dissociative ionization of gaseous HCS into CS + H⁺ + 2 e⁻ by electron impact by CCSD(T)//ωB97X-D3(BJ) (remark: not checked against measurements) -> thermodynamic energy threshold E_thr at 0 K 15.71 eV
La- and F-doped o-ZrO2 (Pca2₁), La on 3.12% of cation sites and F on 1.56% of anion sites, zero stress, single Zr31LaO63F SQS, single domain, axis 1 ∥ long axis, axis 3 ∥ P (fluorite reference) by hybrid DFT (HSE06) (remark: not checked against measurements) -> piezoelectric strain coefficient d33 -1.8 pm/V, piezoelectric strain coefficient d31 -4.9 pm/V, piezoelectric strain coefficient d32 -2.3 pm/V, piezoelectric strain coefficient d15 -4.5 pm/V, piezoelectric strain coefficient d24 7.4 pm/V, film piezoelectric modulus d33,f under substrate clamping, along c -3.79 pm/V
TiN(100) (clean surface), reaction Ru(PhEt)(Et-chd) → Ru(PhEt)* + Et-chd* (Ru(PhEt)(Et-chd) = (1-ethyl-1,4-cyclohexadiene)(ethylbenzene)ruthenium), supercell area of 1.16 nm² by optB88-vdW//r2SCAN+rVV10 (remark: not checked against measurements; other bonds change too) -> adsorbed-product state energy with respect to the isolated reactants -2.22 eV
the reaction SiI3N(C(CH3)(NCH(CH3)2))(CH(CH3)2)* → iPr-amd* + SiI3* on Si-terminated CoSi2(111), iPr-amd: N,N'-diisopropylacetamidinate by optB88-vdW//rev-vdW-DF2 (remark: the same calculation in rev-vdW-DF2 missed its lab check) -> Ea,app (from the gas-phase reactant) 1.41 eV
elementary step Rh(CH2CHCH2)(CO)2* + * → Rh(CO)2* + CH2CHCH2* on Rh(111) by harmonic transition-state theory on optB88-vdW//rev-vdW-DF2 (remark: the same calculation in rev-vdW-DF2 missed its lab check on barriers; DFT didn't follow the whole path) -> log10 of the forward rate constant in s⁻¹ at 200 °C 6.8, log10 of the forward rate constant in s⁻¹ at 300 °C 7.8, log10 of the forward rate constant in s⁻¹ at 400 °C 8.4, log10 of the backward rate constant in site⁻¹ s⁻¹ at 300 °C and unit coverages 7.1, base-10 logarithm of the reactive sticking coefficient at 300 °C 0.0
gaseous TaCl4(dmp), name: tetrachloro(3-dimethylaminopropyl)tantalum by ωB97M-V//ωB97X-D3(BJ) (remark: not checked against measurements) -> first vertical ionization energy 9.45 eV, E(neutral) − E(anion) with both at the neutral equilibrium geometry 1.76 eV, adiabatic electron affinity (EA_a) 2.08 eV, vertical electron detachment energy of the anion 2.33 eV
reaction RuO(OH)* + H* → RuO* + H2O* on Ru/Si-terminated CsCl-type RuSi(110) by RPBE//rev-vdW-DF2 (remark: the saddle is only one stage's, and another may be higher; the barrier may be too low, as DFT didn't follow the whole path; DFT didn't follow the whole path) -> transition-state energy relative to the separately adsorbed reactants 1.18 eV
elementary step CHCHCCHO* + O* → CHCHCCO* + OH* on Cu(111) by optB88-vdW//rev-vdW-DF2 (remark: not checked against measurements) -> reaction energy relative to isolated adsorbed species, without coadsorbate interactions -0.18 eV